Crystal & Symmetry & Case & Method & Remark & Result \\
\hline
PdPt$_4$S$_5$ & Cccm & - & r2SCAN & - & crystal density 9.30 g/cc; energy above the convex hull of competing phases 1 meV/atom; E$_{coh}$ 4.69 eV/atom \\
AuAlGeTe4 & I-4 & - & HSE06+D3 & - & net spin moment 0.0 Bohr magnetons per atom \\
Ta2Mn3Si & P63/mmc & - & r2SCAN & - & volume 13 Å^3/atom \\
Na$_2$Ni$_5$O$_{10}$ & C2/m & temperature: 300 & r2SCAN+U & without scattering by spins & largest eigenvalue of κ$_{lat}$ (r2SCAN+U, phonon BTE, T = 300 K) 14.46 W/(m K); average κ$_L$ at 300 K without isotope scattering (r2SCAN+U, phonon BTE) 9.78 W/(m K); a-axis lattice thermal conductivity κ$_{lat}$ at 300 K (r2SCAN+U, phonon BTE) 14.44 W/(m K); lattice contribution to the thermal conductivity along b at 300 K (Peierls–Boltzmann equation, r2SCAN with a Hubbard U correction) 12.86 W/(m K); κ$_L$ along c at 300 K (r2SCAN+U, phonon BTE) 3.00 W/(m K) \\
RbTlEr4Ta2W4O24 & P2 & - & PBE0 & - & E$_{form}$ -2.8 eV/atom \\
WC-type zirconium monotelluride & - & (11$\bar{2}$0) face & r2SCAN+rVV10 & - & specific surface energy 1.3 J/m² \\
W$_3$IrC$_2$ & P$\bar{6}$m2 & - & r2SCAN & - & Fermi velocity (RMS average) 5.56 10⁵ m/s; Drude plasma frequency for E ∥ a 4.80 eV; plasma frequency for light polarized along b 4.80 eV; c-axis plasma energy ħω_p 1.94 eV \\
YTa$_2$O$_5$N & Pc & - & HSEsol & - & E$_{form}$ -3.0 eV/atom \\
Co$_2$Ni & Pnma & - & r2SCAN & - & E$_{form}$ 0.0 eV/atom \\
MgGa3ZrN5 & R3m & - & a fit to the RPA's screening (on r2SCAN's bands) & - & inverse screening length μ 1.39 Å⁻¹ \\
rhodium(IV) oxide & I4/m & - & PBEsol & - & volume 13 Å^3/atom \\
Si$_{27}$As$_4$ & I$\bar{4}$3m & (110) face & r2SCAN & may be polar & specific surface energy 1.4 J/m² \\
Ti2TaRe3 & P-3m1 & - & r2SCAN & - & bulk modulus K 261 GPa \\
GaSiPN$_4$ & R$\bar{3}$ & (11$\bar{2}$0) face & r2SCAN & - & specific surface energy 2.0 J/m² \\
lead(II) telluride & Fm$\bar{3}$m & temperature: 300 & Boltzmann equation in PET-MAD, on a structure that the potential relaxed and DFT didn't & - & average phonon linewidth-to-frequency ratio at 300 K from the Boltzmann transport equation with a machine-learned interatomic potential 12.64 % \\
Zn$_2$GeSe$_4$ & I$\bar{4}$2m & - & an optimally tuned hybrid (PBE-based, with a spin-orbit correction) & - & excess of the minimum direct energy gap over E$_g$ as predicted by the optimally tuned hybrid 0.00 eV \\